Computed values

Task: estimate the HSE06 result for monoclinic MgZn₄HgO₆ (No. 5).
Answer: mean distance from Mg to its 6 nearest neighbours 2.140 Å and mean distance from Zn to its 6 nearest neighbours 2.170 Å